Q: What does r²SCAN give for the Ni₂Si–AlN(000-1) interface?
A: The interfacial energy γ is 2.49 J m⁻².

Task: estimate the r²SCAN result for the Er–3C-SiC(110) interface.
Answer: interfacial energy γ 0.83 J m⁻²

Q: What does r²SCAN give for the MoIr–AlGaSb₂(110) interface?
A: The interfacial energy γ is 0.67 J m⁻².

Q: What does r²SCAN give for ScSb on 3C-SiC(110)?
A: The interfacial energy γ is 2.45 J m⁻².

Q: What does r²SCAN give for the HfH₂–4H-SiC(000-1) interface?
A: The interfacial energy γ is 2.04 J m⁻².

Task: estimate the r²SCAN result for Nb3Ga2 on InGaAs2(001).
Answer: interfacial energy γ 0.35 J m⁻²

Q: What does r²SCAN give for the Ti₅Si₃–Si(001) interface, with H segregated at the interface?
A: The interfacial energy γ is 0.95 J m⁻².

Q: What does r²SCAN give for the Ir₂Si–Si(111) interface, with P segregated at the interface?
A: The interfacial energy γ is -0.23 J m⁻².

Task: estimate the r²SCAN result for the MgIr₂–GaN(0001) interface.
Answer: interfacial energy γ 1.75 J m⁻²

Q: What does r²SCAN give for the TiGe₂–ZnS(110) interface?
A: The interfacial energy γ is 0.52 J m⁻².

Q: What does r²SCAN give for ZrPd3 on AlGaN2(0001)?
A: The interfacial energy γ is 1.52 J m⁻².

Q: What does r²SCAN give for the Ni₂Si–Si(110) interface, with Zr segregated at the interface?
A: The interfacial energy γ is 0.61 J m⁻².

Q: What does r²SCAN give for the Cr₃Si–GaAs(110) interface?
A: The interfacial energy γ is 1.99 J m⁻².

Q: What does r²SCAN give for the VZn₃–AlGaSb₂(001) interface?
A: The interfacial energy γ is 0.84 J m⁻².

Q: What does r²SCAN give for the MgRh–Si(001) interface?
A: The interfacial energy γ is -0.71 J m⁻².

Task: estimate the r²SCAN result for the Ni₄B₃–AlAs(110) interface.
Answer: interfacial energy γ 1.21 J m⁻²

Task: estimate the r²SCAN result for the Co₂Si–Si(111) interface, with Pt segregated at the interface.
Answer: interfacial energy γ -0.24 J m⁻²

Task: estimate the r²SCAN result for the Zr₃Ga₂–c-BN(110) interface.
Answer: interfacial energy γ 2.71 J m⁻²

Q: What does r²SCAN give for ZrIr2 on 4H-SiC(0001)?
A: The interfacial energy γ is 1.23 J m⁻².

Task: estimate the r²SCAN result for the Be–InGaP₂(001) interface.
Answer: interfacial energy γ 1.41 J m⁻²

Task: estimate the r²SCAN result for the CoSi₂–Si(111) interface, with S segregated at the interface.
Answer: interfacial energy γ 0.59 J m⁻²

Q: What does r²SCAN give for YZn12 on Si(001)?
A: The interfacial energy γ is 1.02 J m⁻².

Task: estimate the r²SCAN result for the Rh₂Sn–GaN(0001) interface.
Answer: interfacial energy γ 1.30 J m⁻²

Q: What does r²SCAN give for the NiP–InGaP₂(001) interface?
A: The interfacial energy γ is 1.16 J m⁻².

Q: What does r²SCAN give for VSi2 on Si(111), with segregated P?
A: The interfacial energy γ is 1.70 J m⁻².

Task: estimate the r²SCAN result for the LaTe–GaP(110) interface.
Answer: interfacial energy γ 0.45 J m⁻²

Task: estimate the r²SCAN result for the NbGe₂–InGaP₂(110) interface.
Answer: interfacial energy γ 1.05 J m⁻²

Q: What does r²SCAN give for the Ti₃Cu₄–InP(001) interface?
A: The interfacial energy γ is -0.83 J m⁻².

Task: estimate the r²SCAN result for YSb on Si(110).
Answer: interfacial energy γ 1.02 J m⁻²

Q: What does r²SCAN give for the In–Ge(110) interface?
A: The interfacial energy γ is 0.40 J m⁻².

Q: What does r²SCAN give for the ScB₁₂–GaN(10-10) interface?
A: The interfacial energy γ is 1.78 J m⁻².

Task: estimate the r²SCAN result for the ZrGe₂–AlN(0001) interface.
Answer: interfacial energy γ 1.76 J m⁻²